Simulation summary

Ba1 Ni1 Sn1 (C2/m); PBEsol; formation energy -0.5 eV per atom
1T-NbS$_{2}$ (P-3m1); rVV10; formation energy -1.1 eV per atom; vs observed: NbS2 (phase not stated): formation enthalpy -356 kJ/mol (298.15 K)